DFT results

Task: estimate the SCAN+rVV10 result for W4Pt4AgAu3 (space group I4mm) (remark: doubtful: it includes the strain energy of another functional's geometry).
Answer: WPtAg–WPtAu mixing energy (P4/nmm endmembers as reference) -12.71 meV/atom